First-principles data

* first transition state in the aqueous cleavage of the Zn-O bond of Zn(OH)(H2O)2-OZn(OH)(H2O)2 (a cluster model of an oxide of In, Ga, Zn or Sn, such as IGZO or ITO) by HF with H3O⁺, 3 further explicit waters, etchant at 1 mol/L, its parts already together, a path on which the metal first binds the new group; at this point: Zn-F forms: ωB97M-V/SMD//B3LYP-D4 Zn(central)–O(leaving) Wiberg index 0.20, central Zn atomic charge (IAO) 1.56 e, IAO charge on the leaving O -1.16 e, Wiberg index of the developing Zn···F bond 0.04
* transition state in the aqueous cleavage of the Zn-O bond of Zn(OH)(H2O)2-OZn(OH)(H2O)2 (a cluster model of an oxide of In, Ga, Zn or Sn, such as IGZO or ITO) by OH⁻, 3 further explicit waters, etchant at 1 mol/L, hydrolysis; at this point: Zn-O forms and Zn-O breaks: ωB97M-V/SMD//B3LYP-D4 Zn(central)–O(leaving) Wiberg index 0.05, central Zn atomic charge (IAO) 1.54 e, IAO charge on the leaving O -1.10 e, Wiberg index of the developing Zn···O bond 0.11
* intermediate in the aqueous cleavage of the Zn-O bond of Zn(OH)(H2O)2-OGa(OH)2(H2O) (a cluster model of an oxide of In, Ga, Zn or Sn, such as IGZO or ITO) by F⁻, 3 further explicit waters, etchant at 1 mol/L, a path on which the metal first binds the new group; at this point: with the bond whole and a new group other than water on the metal: ωB97M-V/SMD//B3LYP-D4 Zn(central)–O(leaving) Wiberg index 0.13, central Zn atomic charge (IAO) 1.57 e, IAO charge on the leaving O -0.96 e, WBI of the newly formed Zn–F bond 0.17
* first transition state in the aqueous cleavage of the Zn-O bond of Zn(OH)(H2O)2-OZn(OH)(H2O)2 (a cluster model of an oxide of In, Ga, Zn or Sn, such as IGZO or ITO) by Cl⁻, 3 further explicit waters, etchant at 1 mol/L, a path on which the metal first binds the new group; at this point: Zn-Cl forms: ωB97M-V/SMD//B3LYP-D4 Zn(central)–O(leaving) Wiberg index 0.17, central Zn atomic charge (IAO) 1.53 e, IAO charge on the leaving O -1.09 e, Wiberg index of the developing Zn···Cl bond 0.05
* first transition state in the aqueous cleavage of the Zn-O bond of Zn(OH)(H2O)2-OZn(OH)(H2O)2 (a cluster model of an oxide of In, Ga, Zn or Sn, such as IGZO or ITO) by HBr, 3 further explicit waters, etchant at 1 mol/L, its parts already together, a path on which the metal first binds the new group; at this point: Zn-Br forms and Zn-O breaks: ωB97M-V/SMD//B3LYP-D4 Zn(central)–O(leaving) Wiberg index 0.18, central Zn atomic charge (IAO) 1.53 e, IAO charge on the leaving O -1.09 e, Wiberg index of the developing Zn···Br bond 0.07
* first transition state in the aqueous cleavage of the Zn-O bond of Zn(OH)(H2O)2-OZn(OH)(H2O)2 (a cluster model of an oxide of In, Ga, Zn or Sn, such as IGZO or ITO) by HF2⁻, 3 further explicit waters, etchant at 1 mol/L, a path on which the metal first binds the new group; at this point: Zn-F forms: ωB97M-V/SMD//B3LYP-D4 Zn(central)–O(leaving) Wiberg index 0.21, central Zn atomic charge (IAO) 1.55 e, IAO charge on the leaving O -1.16 e, Wiberg index of the developing Zn···F bond 0.04
* first transition state in the aqueous cleavage of the Zn-O bond of Zn(OH)(H2O)2-OZn(OH)(H2O)2 (a cluster model of an oxide of In, Ga, Zn or Sn, such as IGZO or ITO) by acetic acid, 3 further explicit waters, etchant at 1 mol/L, a path on which the metal first binds the new group; at this point: Zn-O forms: ωB97M-V/SMD//B3LYP-D4 Zn(central)–O(leaving) Wiberg index 0.22, central Zn atomic charge (IAO) 1.55 e, IAO charge on the leaving O -1.18 e
* first transition state in the aqueous cleavage of the Zn-O bond of Zn(OH)(H2O)2-OIn(OH)2(H2O) (a cluster model of an oxide of In, Ga, Zn or Sn, such as IGZO or ITO) by HF with H3O⁺, 3 further explicit waters, etchant at 1 mol/L, its parts already together, a path on which the metal first binds the new group; at this point: Zn-F forms: ωB97M-V/SMD//B3LYP-D4 Zn(central)–O(leaving) Wiberg index 0.18, central Zn atomic charge (IAO) 1.58 e, IAO charge on the leaving O -1.01 e, Wiberg index of the developing Zn···F bond 0.03